{"formula": "Zr5NbFe3Zn3", "sg": "Cmm2", "xc": "SevenNet-0 (machine-learned potential)", "elastic Debye temperature [K]": 235.0}
{"formula": "Sn2Mg(110) surface", "sg": "C2/m, no. 12", "case": "12.3 Å film", "xc": "v2-sregTM", "work function [eV]": 3.72}